Simulation summary

NaInCl4 (No. 12)
functional: r2SCAN+rVV10
E_form: -1.67 eV per atom

InGa2Sb3 (Cc)
functional: strained cells' levels (r2SCAN, without spin-orbit coupling)
conduction-band deformation potential: 8.3 eV